Crystal  Space group  Theory  Real dielectric function ε1(633 nm)  Imaginary part of the relative permittivity at 633 nm
Ca2Pt3GaSi4  P-4m2  DFT (r2SCAN)  -6.8  12